DFT results

formula	space group	case	theory	mean atomic volume [Å³/atom]
intermetallic TiFe2Al	#123	-1.5% equibiaxial strain in (100)	EAM (force field)	13.8